Calculated properties

| compound | space group | case | method | wavenumber of the lowest-lying optical phonon at the Brillouin zone centre (negative if imaginary) [cm-1] |
|---|---|---|---|---|
| MgCdSc₈Zr₂ | I4/mmm, #139 | (110) plane strained biaxially by +1.6%, remaining dimensions unchanged | r2SCAN meta-GGA | 69.39 |
| Cu₂Co₂PtNi | P4/mmm, #123 | under biaxial strain of -0.5% in the (001) plane | EAM (force field) | 76.13 |
| Rb₂SBr₄ | I4/mmm, #139 | - | HSE06 hybrid DFT | 29.95 |
| 2H-GaS | - | - | DFT-LDA | 25.07 |
| ordered GaP₀.₂As₀.₈ | I4̄, #82 | - | GFN1-xTB (tight binding) | 75.00 |
| B3Al4P3As4 | R3m | - | DFT (PBEsol) | 45.26 |
| Ti₂SnSe₆ | P3̄m1, #164 | keeping the Hf₂SnSe₆ lattice | rVV10 | -37.20 |
| HfAuZn4 | P6/mmm | - | SevenNet-0 (machine-learned potential) | 46.06 |